{"formula": "trigonal SrMg₂Sb₂", "sg": "P3̄m1, trigonal", "case": "carriers: electrons", "xc": "hybrid DFT (HSE06)", "effective mass m* of electrons along the axis of smallest mass from the HSE06 hybrid functional [m₀]": 0.23, "largest principal electron effective mass (HSE06) [m₀]": 1.27, "assured electron DOS mass mde calculated with the HSE06 hybrid functional [m₀]": 1.06, "n-type Fermi surface complexity factor Nv*K* from HSE06": 6.3, "assured Fermi surface complexity factor for electrons from HSE06": 6.3, "minimum vertical separation between the two lowest conduction bands near the CBM (HSE06) [eV]": 1.11}
{"formula": "(201) tetragonal Hf₃Ge₂ surface", "sg": "P4/mbm, tetragonal", "xc": "DFT (PBEsol)", "vacuum work function [eV]": 4.3}
{"formula": "rhombohedral NaTaN₂", "sg": "R3̄m, rhombohedral", "xc": "r2SCAN+rVV10", "elongation ratio of the Wulff shape": 1, "flatness of the equilibrium crystal habit": 1.053, "relative area of the most exposed facet family in the Wulff construction [%]": 85, "Wulff-averaged surface energy [J/m²]": 1.16, "formation energy E_f of 5 nm NPs [eV per atom]": -1.041, "Wadell sphericity of the Wulff polyhedron": 0.84}
{"formula": "triclinic AgCu₃Al₄Se₈", "sg": "P1, triclinic", "xc": "r2SCAN+rVV10", "shear elastic modulus [GPa]": 27, "elastic modulus [GPa]": 72}
{"formula": "Y3ScO", "sg": "Pm-3m", "xc": "DFT (r2SCAN)", "net magnetic moment μ [μB/atom]": 0.0}
{"formula": "orthorhombic CaMgSi", "sg": "Pnma, orthorhombic", "xc": "DFT (PBEsol)", "formation energy [eV per atom]": -0.5}
{"formula": "LaGdC4", "sg": "Cmmm", "xc": "DFT (r2SCAN)", "ρ [g cm⁻³]": 6.00, "formation energy ΔEcp relative to the most competing phases [meV/atom]": 51, "atomization energy per atom [eV per atom]": 6.68, "D(EF) [per eV per atom]": 0.32}
{"formula": "MgSnN2", "sg": "Pna21", "xc": "hybrid DFT (HSE06)", "net magnetic moment μ [μB/atom]": 0.0}
{"formula": "Mn2TeO6", "sg": "P42/mnm", "case": "(210) surface", "xc": "r2SCAN+U", "surface energy [J/m²]": 0.9}
{"formula": "tetragonal Sc₅Cu₂Sb", "sg": "I4/mcm, tetragonal", "xc": "DFT (r2SCAN)", "net magnetic moment μ [μB/atom]": 0.0}
{"formula": "rocksalt TiN", "xc": "DFT (r2SCAN)", "γ (most stable face and termination) [J/m²]": 1.52, "Φ (lowest-energy face, lowest-energy termination) [eV]": 2.74}
{"formula": "Ba12Sr4Ti15GeO48", "sg": "Cm", "xc": "r2SCANh", "volume [Å³ per atom]": 13}
{"formula": "cubic ordered Mg₀.₇₅Zn₀.₂₅S", "sg": "P4̄3m, cubic", "xc": "G₀W₀@r2SCAN (with r2SCAN's spin-orbit coupling added)", "theoretical lowest direct G₀W₀ quasiparticle gap including SOC [eV]": 4.93, "theoretical offset of the smallest direct gap above the band gap in G0W0 with SOC [eV]": 0.00}
{"formula": "La31Cr", "sg": "Pm-3m", "xc": "DFT (r2SCAN)", "formation energy [eV per atom]": 0.0}
{"formula": "Na2BeSnS4", "sg": "I-4", "case": "(100) surface", "xc": "DFT (r2SCAN)", "E_vac − E_VBM [eV]": 6.4}
{"formula": "monoclinic Pd₃Sn₄", "sg": "C2/m, monoclinic", "xc": "DFT (r2SCAN)", "volume [Å³ per atom]": 21}
{"formula": "Cu4GaAl7O16", "sg": "P2/m", "xc": "r2SCAN+U", "maximum on-site magnetic moment [μ_B]": 0.75, "magnetization [T]": 0.00, "energy change from FM to the most stable non-FM ordering [meV per magnetic atom]": -4}
{"formula": "YO", "sg": "R-3m", "xc": "DFT (r2SCAN)", "elongation ratio of the Wulff shape": 1.31, "flatness of the equilibrium crystal habit": 1, "relative area of the most exposed facet family in the Wulff construction [%]": 56, "Wulff-averaged surface energy [J/m²]": 0.973, "formation energy E_f of 5 nm NPs [eV per atom]": -2.995, "Wadell sphericity of the Wulff polyhedron": 0.92}
{"formula": "zircon-type ScAsO₄", "sg": "I4₁/amd, tetragonal", "xc": "HSE06 with spin-orbit coupling where it matters, over all directions", "conduction-band effective mass [m₀]": 0.57}
{"formula": "LaNiSb2", "sg": "P4/nmm", "case": "(101) surface, no spin", "xc": "r2SCAN+rVV10", "surface energy [J/m²]": 0.9}
{"formula": "B3 MgS", "xc": "r2SCAN+rVV10", "stabilisation energy of the self-trapped hole relative to the delocalised hole [eV]": 0.195, "depth of the hole polaron level [eV]": 0.80}
{"formula": "tetragonal Hf₃Ge", "sg": "P4₂/n, tetragonal", "case": "temperature: 1200", "xc": "PET-MAD, by classical dynamics", "mean linear thermal expansion coefficient from 300 to 1200 K by molecular dynamics with a universal interatomic potential [×10⁻⁶ K⁻¹]": 8.3}
{"formula": "tetragonal Zr₃Cu₄Ge₆", "sg": "I4/mmm, tetragonal", "case": "Nᵢ defect", "xc": "DFT (r2SCAN)", "interstitial nitrogen binding energy [eV]": -1.22, "ΔV on adding one N atom [Å³]": 10.0, "M_tot(host cell + one N atom) − M_tot(host cell) [μ_B]": 0.00}
{"formula": "(110) monoclinic BaAu₁₁Zn surface", "sg": "C2/m, monoclinic", "xc": "DFT (r2SCAN)", "surface energy [J/m²]": 0.8}